First-principles data

[r2SCAN] La2AgZn7 in P-4m2: hyperbolic spectral bandwidth Δ(ħω) = 0.00 eV, ⟨ε2^inter⟩ (800–2500 nm) = 42